DFT results

tetragonal NdMg2Si2 (space group No. 123) / DFT-PBE / E_form -0.4 eV/atom
NiZnSb (space group P4/nmm), no spin / DFT-r2SCAN / E_form -0.2 eV/atom
tetragonal MgV4C4 (space group No. 87) / DFT-PBEsol / E_form -0.4 eV/atom
orthorhombic YNi5Ge2Si (space group No. 63) / DFT-r2SCAN / E_form -0.5 eV/atom
cubic SbBO3 (space group No. 198) / DFT-PBE / E_form -1.9 eV/atom
rhombohedral Rb2Ni3O4 (space group No. 166) / r2SCAN+rVV10 / E_form -1.3 eV/atom
cubic MnCu2Be (space group No. 225) / DFT-r2SCAN / E_form 0.0 eV/atom
Cs2NaAu3Bi2 (space group R3m) / r2SCAN+rVV10 / E_form -0.4 eV/atom
rhombohedral MnZrO3 (space group No. 161) / r2SCAN+U+rVV10 / E_form -3.1 eV/atom
K3Ni6Ge2P4 (space group Cm) / DFT-r2SCAN / E_form -0.5 eV/atom
UAu3Al4 (space group P4/mmm) / DFT-r2SCAN / E_form -0.5 eV/atom
rhombohedral Cs2Fe2O3Cl2 (space group No. 155) / DFT-PBE / E_form -1.6 eV/atom
rhombohedral BiHfTaS6 (space group No. 146) / r2SCAN+rVV10 / E_form -1.1 eV/atom
triclinic Na5Cu4O9 (space group No. 2) / DFT-r2SCAN / E_form -1.1 eV/atom
hexagonal CsTaCl6 (space group No. 186) / HSEsol / E_form -1.7 eV/atom [measured: CsTaCl6 (phase not stated): formation enthalpy -1410 kJ/mol (single crystal, 298 K)]
monoclinic Sr2SiH (space group No. 11) / DFT-r2SCAN / E_form -0.4 eV/atom
rhombohedral Cs5GdO4 (space group No. 146) / DFT-PBE / E_form -1.6 eV/atom
cubic LiNiAl2 (space group No. 225) / DFT-r2SCAN / E_form -0.5 eV/atom
tetragonal Ca2Cr2Si2C (space group No. 139) / r2SCAN+rVV10 / E_form -0.3 eV/atom
rhombohedral Cu2ReO3(CN)3 (space group No. 146) / DFT-r2SCAN / E_form -0.2 eV/atom
tetragonal Bi2TiO5 (space group No. 107) / r2SCAN+rVV10 / E_form -2.0 eV/atom
triclinic Ag3F8 (space group No. 2) / DFT-r2SCAN / E_form -1.2 eV/atom
monoclinic ordered Bi2Te0.5Se2.5 (space group No. 6) / optB86b-vdW / E_form -0.4 eV/atom
SrY2PdO5 (space group P4/mbm) / r2SCAN+rVV10 / E_form -3.0 eV/atom